VASP (PBE+U) run on impurity atom of carbon in the GaN lattice finished: trap energy measured from the top of the valence band = 0.8810 eV, barrier to non-radiative hole capture = 0.205 eV, temperature of the DLTS peak maximum = 402 K, radiative capture coefficient for electrons = 0.485 10⁻¹³ cm³/s